Simulation summary

r²SCAN run on Sc4ZrN4 (space group I4/m), neutral Sc vacancy, 36-site supercell finished: mean outward shift of the defect site's first shell of neighbours = 0.141 Å, largest shift of a host atom = 0.177 Å
r²SCAN run on ZrNbMn4 (space group F-43m), neutral Nb-on-Mn antisite, 24-atom cell finished: mean outward shift of the defect site's first shell of neighbours = 0.043 Å, largest shift of a host atom = 0.064 Å
r²SCAN run on Ba2ZrGeO6 (space group Fm-3m), neutral Zr vacancy, 40-site supercell finished: mean outward shift of the defect site's first shell of neighbours = 0.142 Å, largest shift of a host atom = 0.142 Å
r²SCAN run on ordered Nb2BSn0.5Ge0.5 (space group P-6m2), neutral Ge vacancy, 32-site supercell finished: mean outward shift of the defect site's first shell of neighbours = -0.013 Å, largest shift of a host atom = 0.066 Å
r2SCAN+D3(BJ) run on ordered PtS0.75Te1.25 (space group P3m1), neutral S vacancy (site 1 of 3), 36-site supercell finished: mean outward shift of the defect site's first shell of neighbours = 0.056 Å, largest shift of a host atom = 0.134 Å
r²SCAN run on Mg3Hf2TaN6 (space group C2/m), neutral Hf on the Mg site (site 1 of 2), 36-site supercell finished: mean outward shift of the defect site's first shell of neighbours = -0.023 Å, largest shift of a host atom = 0.111 Å
r²SCAN run on Zr2PdSb3 (space group P-4m2), neutral Sb vacancy (5-fold site), 24-site supercell finished: mean outward shift of the defect site's first shell of neighbours = 0.108 Å, largest shift of a host atom = 0.173 Å
r²SCAN run on Mo8Ga40Ge (space group R-3), neutral Ga vacancy (site 7 of 8), 49-site supercell finished: mean outward shift of the defect site's first shell of neighbours = -0.072 Å, largest shift of a host atom = 0.621 Å
PBEsol run on NaNpCO5 (space group Pmn2_1), neutral O vacancy (site 1 of 4), 32-site supercell finished: mean outward shift of the defect site's first shell of neighbours = -0.209 Å, largest shift of a host atom = 0.209 Å
PBEsol run on Na5NpO6 (space group C2/m), neutral Na vacancy (site 2 of 3), 36-atom cell finished: mean outward shift of the defect site's first shell of neighbours = 0.116 Å, largest shift of a host atom = 0.187 Å
r²SCAN run on La5Ag2Zn (space group I4/mcm), neutral Zn vacancy, 32-atom cell finished: mean outward shift of the defect site's first shell of neighbours = -0.123 Å, largest shift of a host atom = 1.036 Å
r²SCAN run on ScAuOSe (space group P2_1), neutral O vacancy (site 1 of 2), 32-site supercell finished: mean outward shift of the defect site's first shell of neighbours = 0.051 Å, largest shift of a host atom = 0.246 Å
r²SCAN run on RhCuZn6 (space group Pmm2), neutral Rh vacancy, 32-site supercell finished: mean outward shift of the defect site's first shell of neighbours = -0.019 Å, largest shift of a host atom = 0.094 Å
r²SCAN run on HfZrCS (space group P-6m2), neutral S vacancy (next to 6 Zr), 32-atom cell finished: mean outward shift of the defect site's first shell of neighbours = 0.007 Å, largest shift of a host atom = 0.026 Å
r²SCAN run on ordered In0.125Ga0.625Al0.25As (space group R3m), neutral As vacancy (site 5 of 8), 48-site supercell finished: mean outward shift of the defect site's first shell of neighbours = -0.340 Å, largest shift of a host atom = 0.475 Å
r²SCAN run on Ba2In3Ga4Sn (space group P-4m2), neutral Ga vacancy (site 3 of 3), 30-site supercell finished: mean outward shift of the defect site's first shell of neighbours = -0.134 Å, largest shift of a host atom = 0.218 Å
HSE06 run on Ba2HfS4 (space group P2_1/m), neutral Hf on the Ba site (6-fold site), 28-site supercell finished: mean outward shift of the defect site's first shell of neighbours = -0.540 Å, largest shift of a host atom = 0.679 Å
HSE06 run on ordered Mg0.5Zn0.5S0.875Se0.125 (space group Pm), neutral Zn vacancy (site 3 of 4), 32-site supercell finished: mean outward shift of the defect site's first shell of neighbours = 0.110 Å, largest shift of a host atom = 0.446 Å
r²SCAN run on La2GeMoO8 (space group I-4), neutral O vacancy (next to 1 Mo), 24-site supercell finished: mean outward shift of the defect site's first shell of neighbours = -0.092 Å, largest shift of a host atom = 0.414 Å
r2SCAN+D3(BJ) run on Al2Se5 (space group C2/m), neutral Al vacancy, 42-site supercell finished: mean outward shift of the defect site's first shell of neighbours = 0.018 Å, largest shift of a host atom = 0.449 Å
r²SCAN run on ScAl2N3 (space group Cm), neutral N vacancy (site 1 of 6), 36-site supercell finished: mean outward shift of the defect site's first shell of neighbours = -0.073 Å, largest shift of a host atom = 0.102 Å
r²SCAN run on Co3Ni5 (space group Pmm2), neutral Co vacancy (site 3 of 3), 32-site supercell finished: mean outward shift of the defect site's first shell of neighbours = -0.029 Å, largest shift of a host atom = 0.059 Å
r²SCAN run on La6Bi3SbTe2 (space group C2/m), neutral Te vacancy, 36-site supercell finished: mean outward shift of the defect site's first shell of neighbours = 0.004 Å, largest shift of a host atom = 0.026 Å
r²SCAN run on Mg2ZnO3 (space group Cmmm), neutral Mg vacancy (site 3 of 3), 48-site supercell finished: mean outward shift of the defect site's first shell of neighbours = 0.139 Å, largest shift of a host atom = 0.145 Å
PBEsol run on LaAlTa2O8 (space group Cm), neutral Al on the Ta site (site 2 of 2), 24-site supercell finished: mean outward shift of the defect site's first shell of neighbours = -0.048 Å, largest shift of a host atom = 0.621 Å
r²SCAN run on Sc5In2Al (space group I4/mmm), neutral Sc vacancy (next to 2 Al, 4 In and 6 Sc), 32-site supercell finished: mean outward shift of the defect site's first shell of neighbours = -0.049 Å, largest shift of a host atom = 0.155 Å
HSE06+D3 run on MgSn3Zn2O6 (space group Pmm2), neutral Sn vacancy (site 1 of 2), 24-site supercell finished: mean outward shift of the defect site's first shell of neighbours = 0.332 Å, largest shift of a host atom = 0.680 Å
r²SCAN run on ScFeAl (space group Amm2), neutral Sc on the Al site (next to 2 Al, 4 Fe and 6 Sc), 36-site supercell finished: mean outward shift of the defect site's first shell of neighbours = 0.057 Å, largest shift of a host atom = 0.088 Å
r²SCAN run on Sr3Ru4Sn4 (space group I-42m), neutral Ru vacancy, 33-site supercell finished: mean outward shift of the defect site's first shell of neighbours = 0.042 Å, largest shift of a host atom = 0.184 Å
r2SCAN+rVV10 run on ordered W0.25Mo0.75STe (space group Cm), neutral S vacancy (site 2 of 4), 24-site supercell finished: mean outward shift of the defect site's first shell of neighbours = -0.009 Å, largest shift of a host atom = 0.081 Å
r²SCAN run on FrNa2SbS4 (space group I-42m), neutral Na vacancy, 32-site supercell finished: mean outward shift of the defect site's first shell of neighbours = 0.128 Å, largest shift of a host atom = 0.159 Å
r²SCAN run on MoSi2C3 (space group P6_3mc), neutral Si on the Mo site, 48-site supercell finished: mean outward shift of the defect site's first shell of neighbours = -0.158 Å, largest shift of a host atom = 0.189 Å